Calculated properties

wurtz-stannite Cu$_2$MgSiS$_4$(010)/vacancy-ordered double perovskite Cs$_2$ZrCl$_6$(111) heterojunction by r2SCAN+rVV10 with HSE06 band edges → valence offset (film less substrate) 2.31 eV, conduction offset (film less substrate) 0.49 eV
1L-ZrSe$_3$ supported on ZrSiSe by r2SCAN+rVV10 → unrelaxed work of separation 0.341 J/m², spacing 3.149 Å, work function of the contact 4.951 eV, change of vacuum level on adding the sheet -0.008 eV
YSb/InGaP$_2$(110) by r2SCAN with HSE06 band edges (remark: this method failed a lab check: a barrier's change between two contacts on one III–V crystal; this method failed a lab check: a barrier's change between two nitrides or other such compounds on Si or Ge) → electron barrier 0.94 eV, hole barrier 0.79 eV
tetragonal InGaSb$_2$(100) [zincblende (110)]/tetragonal ZnGeP$_2$(110) interface by r2SCAN+rVV10 → work of separation 0.89 J/m², shortest distance across 2.55 Å, interface dipole -0.70 eV
C2/c Ta2O5(100) on Pm-3m LaAlO3(110) by r2SCAN+rVV10 → work of separation 1.27 J/m², shortest distance across 1.92 Å, interface dipole 1.22 eV
Fm-3m TiC(100) on P42/mmc PtS(101) by r2SCAN+rVV10 with HSE06 band edges (remark: this method failed a lab check: a barrier's change between two metals on one substrate) → electron barrier 0.67 eV, hole barrier 0.90 eV
cubic ScAl$_3$(111)/rhombohedral ZnGeO$_3$(0001) stack by r2SCAN+rVV10 with HSE06 band edges (remark: this method failed a lab check: a barrier's change between two metals on one substrate) → electron barrier 0.90 eV, hole barrier 3.56 eV
cubic CdS(110)/cubic Ge(110) heterojunction by r2SCAN+rVV10 with HSE06 band edges → valence offset (film less substrate) -1.90 eV [measured: the interface of Ge with CdS: valence band offset 1.75 eV (in size, amorphous Ge on cleaved CdS, photoemission)]
4H-SiC channel with an a-Mg$_{0.6}$Al$_{0.4}$O$_{0.87}$N$_{0.22}$ dielectric by dielectric-dependent PBE0 (remark: a learned potential made the glass) → computed insulator gap 4.898 eV
tetragonal Ni$_3$P(100)/cubic SrTiO$_3$(100) interface by r2SCAN+rVV10 → shortest distance across 1.88 Å, interface dipole 0.48 eV
1L-GaSe supported on Al(110) by r2SCAN+rVV10 → unrelaxed work of separation 0.324 J/m², spacing 3.036 Å, work function of the contact 4.041 eV, change of vacuum level on adding the sheet -0.063 eV
interface of GaAs with In$_{0.3125}$Ga$_{0.6875}$As$_{0.125}$P$_{0.875}$ (substrate: GaAs(001)) by HSE06 + SOC → electron barrier from the first layer into the second 0.195 eV, hole barrier from the first layer into the second 0.342 eV, computed first layer's gap 1.304 eV, computed second layer's gap 1.842 eV